Calculated properties

Q: What does hybrid DFT (HSE06) give for the Zn(In)–V(In) pair in bixbyite In2O3 (In sites: CN = 6 to O, d_avg = 2.18 Å, and CN = 6 to O, d_avg = 2.19 Å, M = 3 μB (q = +1), 2 μB (q = 0)) (remark: the same atoms are lower as another defect; the spin is unsure; such values missed their lab check)?
A: The emission bandwidth at 0 K for electron capture by a center of charge +1 is 0.47 eV.

Q: What does HISS give for the Ge(Si)–Ti(Si) pair in 4H-SiC (P63mc) (Si(h) and Si(k) sites, total magnetization 0 μ_B (q = 0) and 1 μ_B (q = -1)) (remark: the pair isn't bound at some charges; such values missed their lab check)?
A: The PL FWHM (0 K, hole capture, initial charge -1) is 0.44 eV.

Q: What does DFT (r2SCAN) give for Sr on Al's site in wurtzite AlN (P63mc) (net spin 1 μB at charge 0 and 0 μB at charge -1) (remark: such values missed their lab check)?
A: The emission bandwidth at 0 K for electron capture by a center of charge 0 is 0.47 eV.

Task: estimate the HISS result for La on Zr's site next to a vacancy of O in HfZrO4 (Pc) (on the O site with 1 Hf + 2 Zr neighbours at a mean 2.11 Å, net spin 0 μB at charge +1 and 1 μB at charge 0) (remark: the host also self-traps holes; such values missed their lab check).
Answer: PL FWHM (0 K, hole capture, initial charge 0) 0.52 eV

Task: estimate the HISS result for the As(Si)–N(i) pair in diamond cubic Si (M_tot = 0 μ_B at q = +2, M_tot = 1 μ_B at q = +1) (remark: one charge is never the lowest (negative U); the pair isn't bound at some charges; such values missed their lab check).
Answer: emission bandwidth at 0 K for electron capture by a center of charge +2 0.07 eV and PL FWHM (0 K, hole capture, initial charge +1) 0.16 eV

Task: estimate the HISS result for the Ga(Zn)–Zn(Ga) pair in ZnGaInO4 (P2/m) (ordered-cation model, N↑ − N↓ equivalent to 1 μB at q = +1 and 0 μB at q = 0, q = 0 not in its lowest-energy configuration but a metastable one) (remark: such values missed their lab check).
Answer: emission bandwidth at 0 K for electron capture by a center of charge +1 0.53 eV

Q: What does hybrid DFT (HSE06) give for the point defect Mo(i) in alpha-Al2O3 (R-3c) (M_tot = 2 μ_B at q = +4, M_tot = 3 μ_B at q = +3) (remark: the same atoms are lower as another defect; an unsure charge correction; such values missed their lab check)?
A: The emission bandwidth at 0 K for electron capture by a center of charge +4 is 0.77 eV.

Q: What does HISS give for Au on C's site in C (Fd-3m) (net spin 1 μB at charge +2 and 2 μB at charge +1) (remark: the spin is unsure; such values missed their lab check)?
A: The emission bandwidth at 0 K for electron capture by a center of charge +2 is 0.17 eV and the PL FWHM (0 K, hole capture, initial charge +1) is 0.20 eV.

Task: estimate the hybrid DFT (HSE06) result for the point defect Pb(Zn) in sphalerite ZnSe (M_tot = 1 μ_B at q = +1, M_tot = 0 μ_B at q = 0) (remark: such values missed their lab check).
Answer: emission bandwidth at 0 K for electron capture by a center of charge +1 0.21 eV and PL FWHM (0 K, hole capture, initial charge 0) 0.18 eV

Q: What does DFT (r2SCAN) give for the point defect Ta(Ga) in zinc-blende GaAs (F-43m) (M_tot = 0 μ_B at q = +2, M_tot = 1 μ_B at q = +1) (remark: such values missed their lab check)?
A: The emission bandwidth at 0 K for electron capture by a center of charge +2 is 0.11 eV.

Q: What does hybrid DFT (HSE06) give for the Sc(Hf)–V(O) pair in monoclinic HfO2 (P21/c) (O site in a shell of 4 Hf, mean radius 2.20 Å, charge states -1 and -2 with net moments of 0 μB and 1 μB respectively) (remark: the pair isn't bound at some charges; the host also self-traps holes; such values missed their lab check)?
A: The PL FWHM (0 K, hole capture, initial charge -2) is 0.46 eV.

Task: estimate the DD-r2SCAN result for the point defect Se(O) in β-Ga2O3 (C2/m) (O site in a shell of 3 Ga, mean radius 1.91 Å, charge states +3 and +2 with net moments of 1 μB and 0 μB respectively) (remark: one charge is never the lowest (negative U); such values missed their lab check).
Answer: emission bandwidth at 0 K for electron capture by a center of charge +3 0.54 eV

Q: What does DD-r2SCAN give for Fe on Ti's site in rutile TiO2 (P42/mnm) (net spin 5 μB at charge -1 and 4 μB at charge -2) (remark: depends on the cell's size; the host also self-traps holes; such values missed their lab check)?
A: The PL FWHM (0 K, hole capture, initial charge -2) is 0.48 eV.

Task: estimate the HISS result for the Si(N)–H(i) pair in beta-Si3N4 (nitrogen site having 3 silicon neighbours, mean distance 1.74 Å, excess of spin-up over spin-down worth 1 μB at charge -1 and 0 μB at charge -2, charge -2 relaxed to a metastable form) (remark: one charge is never the lowest (negative U); the pair isn't bound at some charges; such values missed their lab check).
Answer: PL FWHM (0 K, hole capture, initial charge -2) 0.56 eV

Task: estimate the HISS result for the point defect Zn(Y) in bixbyite Y2O3 (Y site in a shell of 6 O, mean radius 2.28 Å, charge states -1 and -2 with net moments of 0 μB and 1 μB respectively) (remark: it has rearranged away from the named sites; one charge is never the lowest (negative U); one vibration describes it poorly; the host also self-traps holes; such values missed their lab check).
Answer: PL FWHM (0 K, hole capture, initial charge -2) 0.55 eV

Q: What does hybrid DFT (HSE06) give for the In(Ge)–V(Ge) pair in Ge-I (M_tot = 1 μ_B at q = -2, M_tot = 0 μ_B at q = -3) (remark: it has rearranged away from the named sites; depends on the cell's size; such values missed their lab check)?
A: The emission bandwidth at 0 K for electron capture by a center of charge -2 is 0.05 eV and the PL FWHM (0 K, hole capture, initial charge -3) is 0.05 eV.